At the r2SCAN+rVV10 level, a C atom (in C2H6N; bonded to 3 H and N; one of 6 alike) of reacted Sn(NMe2)4 (split into C2H6NSn (on Si and Ti), 2 × C2H6N (on Ti) and C2H6N (on Si)) on bare C54-TiSi2(001) (coverage 0.64 per nm²) (remark: the thin slab distorts; the surface is metastable, as it has a lower form; other products may be lower) shows a min. C-H bond distance of 1.09 angstrom, a largest bond length d(C–H) of 1.10 angstrom, a bonded C–N distance of 1.46 angstrom and a perpendicular height above the outermost heavy atom of the adsorbate-free substrate of 2.9 angstrom.

At the rev-vdW-DF2 level, Nb(CH3O)(ads) on NbSi2(10-12) with Si termination shows a shortest Nb–Si bond length between adsorbate and surface of 2.57 angstrom, a shortest adsorbate-surface Nb-Nb bond length of 3.23 angstrom, an internal C-H bond length of the adsorbate of 1.10 angstrom, an internal Nb-O bond length of the adsorbate of 1.88 angstrom and an internal C-O bond length of the adsorbate of 1.41 angstrom.

According to ωB97M-V//r2SCAN+rVV10, the reaction Hf-O-H* + ZnEt2 → Hf-O-ZnEt* + C2H6 (next cycle's ligand exchange; following O-H* + HfCl4 → O-HfCl3* + HCl and then O-HfCl3* + H2O → O-HfCl2(OH)* + HCl and then O-HfCl2(OH)* + H2O → O-HfCl(OH)2* + HCl and then O-HfCl(OH)2* + H2O → O-Hf(OH)3* + HCl; the grafted Hf is bonded to one O and one OH of the surface) on α-cristobalite SiO2(101) with 4.9 single silanols per nm² (1.63 nm² cell) (remark: not checked against measurements) has an adsorption energy prior to reaction, negative for binding of -0.79 eV, a net reaction energy including product desorption, from separated reactants to separated products of -1.26 eV, a reaction energy at the most stable site found, from separated reactants to separated products of -1.34 eV, a ΔE_rxn from the separated reactants to the adsorbed products, prior to desorption of -1.55 eV and a desorption energy of the gaseous product of 0.30 eV.

According to rev-vdW-DF2 on r2SCAN+rVV10 geometries, isolated Fe atom on a suspended pristine 1H-MoS2 monolayer (remark: not checked against measurements) has a permeation barrier across the sheet, referenced to the landing site of 2.13 eV.

According to rev-vdW-DF2, Al(CH3CH(CH2)CH3)Br2 fragment on the aluminum-terminated Al3Ta(110) surface (remark: this method missed its lab check) has an adsorption energy, with more negative values meaning stronger binding of -2.23 eV and a ΔE_form (ref. Al(s), HBr(g), CH4(g), H2(g)) of -1.83 eV.

At the transition-state theory with Eckart tunneling on CCSD(T)//ωB97X-D3(BJ) level, the oxidative addition reaction Co(CO)3 + H2 → CoH2(CO)3 in the gas phase (remark: the same calculation in ωB97M-V missed its lab check on rates; a large T1 diagnostic; a lower saddle may exist; may be far slower at low pressure; its basis overbinds saddles with such heavy atoms, so the barrier is probably too low) shows a base-10 logarithm of the limiting high-pressure rate constant k∞ in cm³ molecule⁻¹ s⁻¹ at 100 °C of -13.5, a base-10 logarithm of the limiting high-pressure rate constant k∞ in cm³ molecule⁻¹ s⁻¹ at 200 °C of -13.0, a base-10 logarithm of the limiting high-pressure rate constant k∞ in cm³ molecule⁻¹ s⁻¹ at 300 °C of -12.8 and a base-10 logarithm of the limiting high-pressure rate constant k∞ in cm³ molecule⁻¹ s⁻¹ at 400 °C of -12.5.

At the RPBE ΔSCF on r2SCAN+rVV10 geometries level, a C atom (bonded to N and 2 C; 3.8 Å above the adsorbate-free surface's top heavy atom) of intact adsorbed benzotriazole on clean NiAl(110) slab (surface coverage 1.08 nm⁻²) (remark: not checked against measurements) shows a core-level C 1s binding-energy shift (relative to C bonded to N and 2 C in gaseous benzotriazole, 1.36, 1.39 and 1.41 Å from its heavy neighbours, after adding the adsorbate-free surface's work function) of -0.75 eV.

According to DFT (r2SCAN), Au2InGa2 (space group P63/mmc) (remark: not checked against measurements) has a spin-summed Fermi surface area of 24.9 Å⁻², a vF (Fermi-surface average) of 10.9 ×10⁵ m/s and a density of states at the Fermi level of 0.321 states/(eV atom).

At the one-shot HSE06 on r2SCAN+rVV10 orbitals and geometries level, a free-standing (001) slab of monoclinic (P21/c) ZrO2 with 2 cation layers (relaxed in-plane lattice parameters, as-cut surface areas, clean surfaces) (remark: not checked against measurements; the film left that phase as it relaxed, and what it became depends on the search; the k-mesh can miss a band edge) shows an ionisation potential averaged over the two faces of 9.36 eV, a χ (mean of both faces) of 3.03 eV and a computed bandgap energy (counting any surface states) of 6.3 eV.

At the LAK on r2SCAN geometries level, a Zn atom (bonded to 5 O at 1.99 to 2.19 Å) (the higher in coupling of 2 such) in amorphous InGaZnO4 with a low mass density of 5.24 g cm⁻³ (quenched structure 5, no defects) (remark: such values missed their lab check; a learned potential made the glass) shows a ⁶⁷Zn quadrupole coupling constant (C_Q) of 20.0 MHz.

According to RPBE//r2SCAN+rVV10, the reaction Cu(NMe2)* → Cu vacancy + Cu(NMe2)(g) at a top Cu atom (originally bonded to 3 I) on CuI(110) surface (1.52 nm² surface cell) (remark: not checked against measurements; includes a rearrangement of the surface; the vacancy's form may be peculiar to r2SCAN+rVV10) has a desorption energy of the etching product of 1.82 eV.

At the r2SCAN+rVV10 level, undoped tetragonal Hf0.75Zr0.25O2 (P42/nmc) with charge-uncompensated vacancies on 1.56% of O sites (no applied stress, one SQS realization with cell contents Hf24Zr8O63) (remark: not checked against measurements) shows a shortest lattice parameter of the pseudocubic cell of 5.053 angstrom, a bpc (apc ≤ bpc ≤ cpc) of 5.053 angstrom and a largest pseudocubic lattice parameter of 5.177 angstrom.

At the DFT (r2SCAN) level, MoSi2 (space group I4/mmm) (C11b structure, uniaxial compression along [100], all other stress components relaxed) (remark: past the first instability in r2SCAN) shows a lateral strain ε_lat parallel to [010] at 17% axial shortening of 18.0 % and a lateral strain ε_lat parallel to [010] at 18% axial shortening of 20.0 %.

At the hybrid DFT (HSE06) level, a vacancy of O next to a vacancy of O in alpha-Al2O3 (space group R-3c) (charge -1, spin 1/2, about Ci symmetry, nucleus: Al with 3 O at 1.88 to 2.06 Å, with the most spin, mean of 2 alike) (remark: the isotropic part lacks core polarization) shows a principal ²⁷Al hyperfine coupling of smallest magnitude of 214 MHz, an aluminum-27 A-tensor principal value ranked second by magnitude of 217 MHz and a largest-magnitude principal value of the ²⁷Al hyperfine tensor of 291 MHz.

At the HSE06 ΔSCF level, an O atom (bonded to 1 Al at 1.70 Å and 1 Hf at 1.90 Å with an angle of 148°; 5.2 Å from the defect's centre; 0.6 Å into the amorphous Al2O3 from the interface) at interstitial H (charge -1; 0.1 Å into the amorphous HfO2 from the interface) in a stack of a-HfO2-coated a-Al2O3 (remark: atoms' shifts narrowly missed their lab check; one small model of the interface; includes a wider rearrangement of the stack; the band offset between the layers probably has the wrong sign) shows an O 1s binding energy shift relative to the average inside the defect-free amorphous HfO2 of 0.02 eV.

At the r2SCAN+rVV10//rev-vdW-DF2 level, solid Al(C10H18N3)H2 (C10H18N3 has SMILES CN(C)Cc1ccc(CN(C)C)[n-]1) (molecular crystal, space group P21/c, 4 formula units per primitive cell) (remark: the same calculation in rev-vdW-DF2 missed its lab check on differences between like compounds) shows a static-lattice sublimation energy of 104.6 kJ/mol and a ΔH_sub(298 K) estimated as ΔE_static − 2RT of 99.7 kJ/mol.

At the r2SCAN+rVV10 with HSE06 band edges level, a Re_{W} center in 2H-WSe2 (remark: spin-orbit coupling matters here, and is left out; less sure for a partly filled d or f shell) shows a (0/1+) defect level above the top of the valence band of 1.08 eV and a (0/1+) defect level below the bottom of the conduction band of 0.42 eV.

According to HISS, a regular C-C bond near the interface of SiO2 on the polar faces of 4H-SiC (model 4) (1.1 Å into the 4H-SiC from interface 1, the Si face, (0001), of 4H-SiC against SiO2, total charge 0, reaction: C-C + NH3 → C-NH2 + H-C) (remark: one path at one site in one model; not checked against measurements) has an initial-state energy on the reaction path, measured from the bare neutral site and isolated NH3 of 0.65 eV, an apparent activation energy relative to the separated neutral site and gas-phase NH3 of 4.05 eV and an EFS − E(site⁰) − E(NH3, gas) of 1.76 eV.

According to RPBE on rescaled r2SCAN geometries, an isolated 1.1 nm thick (111) slab of TiN (space group Fm-3m) (9 atomic layers, Ti-terminated on both sides, T = 300 K, transport along [10-1]) (remark: not checked against measurements) has a width-normalised ballistic conductance for a chemical potential shift of -0.2 eV of 7.19 G₀/nm, a width-normalised ballistic conductance for a chemical potential shift of -0.1 eV of 8.14 G₀/nm, a width-normalised ballistic conductance for a chemical potential shift of +0.1 eV of 9.64 G₀/nm and a width-normalised ballistic conductance for a chemical potential shift of +0.2 eV of 10.1 G₀/nm.

At the r2SCAN-D4//ωB97X-D3(BJ) level, the gas-phase ion-pair formation e⁻ + CuCp(NH3) → CuCp⁻ + NH3⁺ + e⁻ (remark: not checked against measurements; a structure keeps a stray imaginary mode) shows a thermodynamic threshold (T = 0 K) of 10.54 eV.

According to BEEF-vdW on rev-vdW-DF2 geometries, an ordered monolayer of the thiol C4H10S (R-SH → RS* + ½ H2, R = butyl) on pristine Cu(100) (5.26 × 10¹⁴ molecules/cm², 2 per cell) (remark: this kind of calculation missed its lab check; without the metal adatoms that real thiolates bind; such changes were mostly too negative) has an overlayer-induced change in work function ΔW of -1.62 eV.

According to RPBE-D3//r2SCAN+rVV10, TiCl4 adsorbate on an unpassivated Si0.5Ge0.5(100) substrate, p(2×2) buckled-dimer reconstruction (coverage 0.82 per nm², reacted: split into TiCl3 (on Ge and Si) and Cl (on Si), 1 Ti-Cl bond opened) (remark: the same calculation in r2SCAN+rVV10 missed its lab check; one random arrangement of the alloy; other products may be lower) has a reactive adsorption energy relative to the gas-phase molecule (negative = exothermic) of -1.65 eV.

According to DFT (r2SCAN), a Co_{i} center in monoclinic HfO2 (overall spin moment 2 μB when the defect charge is +3, 1 μB when it is +2) (remark: the host also self-traps holes; such energies were too low in their lab check) has a vertical absorption energy for exciting a valence band electron to the defect at charge +3 of 1.35 eV.

At the harmonic transition-state theory on r2SCAN+rVV10//rev-vdW-DF2 level, Hf(NH2)I2(a) → Hf(NH2)I(a) + I(a) on HfN(100)-Hf/N (remark: the same calculation in rev-vdW-DF2 missed its lab check on barriers; the program warned about an electronic state) shows a log10(k_rev/s⁻¹) at 300 °C, per site at unit coverages of 10.5.

According to r2SCAN + defect scattering theory, a V_{Si} center in RuSi (space group Pm-3m) (remark: not checked against measurements; may not be converged with the cell's size) has a dilute-limit defect resistivity per at.% of 9.32 μΩ cm per at.%.

According to PBE0-D3(BJ)//ωB97X-D3(BJ), the gas-phase reaction e + W(OH)3 → OH⁺ + W(OH)2 + 2e (remark: not checked against measurements; a ground state's spin is unsure) has a thermodynamic threshold (T = 0 K) of 17.36 eV.

At the B2GP-PLYP-D3(BJ)//ωB97X-D3(BJ) level, the gas-phase dissociative ionization e⁻ + Htriaz → (CH3)2CHNNNH + iPr⁺ + 2 e⁻ (parent molecule: 1,3-diisopropyltriazene) (remark: this method's mean absolute error is over its lab check's limit) shows a thermodynamic threshold (T = 0 K) of 10.63 eV.

According to r2SCAN-D4/SMD//B3LYP-D4, the silicon nitride wet-etch step in which H2O cleaves the Si-N bond of the model cluster Si(OH)3-NH2 in aqueous solution (in pure water, 6 extra waters treated explicitly, associative pathway other than the most favorable one found) (remark: this method missed its lab check; ωB97M-V's Si-N barriers are far below those from measured etch rates) has a Gibbs free energy barrier at 25 °C (largest rise from the reactants or any preceding minimum) of 34.5 kJ/mol.

At the hybrid DFT (HSE06) level, a Cu_{i} center in alpha-quartz GeO2 (lowest-energy structure on the migration pathway) (remark: not checked against measurements) shows a relaxation volume for q = +1, EF at the VBM of 9.3 Å³ and a charge-state +1 relaxation volume, Fermi level pinned to the conduction band edge of 18.3 Å³.

At the RPBE on rescaled r2SCAN geometries level, a free-standing 4.05 nm thick (111) film of Au (space group Fm-3m) (17 atomic layers, 300 K, current along [1-21]) (remark: not checked against measurements) shows a ballistic conductance divided by width (Gb/W) of 42.4 G₀/nm, a ballistic conductance per unit cross-sectional area of 0.798 ×10¹⁵ S/m², a bulk-normalized ballistic conductance per area of 0.954 and an electrical conductivity normalized to the bulk value for the same constant relaxation time of 0.945.

At the r2SCAN with HSE06 band edges + a hydrogenic model with r2SCAN's band mass level, a Li_{i} center in α-Ga2O3 (space group R-3c) (with the chemical potential of lithium at 0 eV with respect to the elemental reference phase) (remark: a lower state may be missing; not checked against measurements) shows a defect formation energy of the 0 charge state for EF at the valence band edge of 0.43 eV.

At the CCSD(T)//ωB97X-D3(BJ) level, the gas-phase dissociative electron attachment e⁻ + GeCl3 → GeCl2⁻ + Cl (remark: not checked against measurements) shows a thermodynamic threshold (T = 0 K) of 0.45 eV.